DFT results

GeSiO3 [Pm-3m], on the lattice of GeTiO3
functional: HSEsol
calculated lowest direct bandgap: 3.699 eV
median of the optical transition energies: 6.878 eV

C6H2B2Cl2Te4 [#2], at 2 GPa
functional: LDA
calculated lowest direct bandgap: 1.938 eV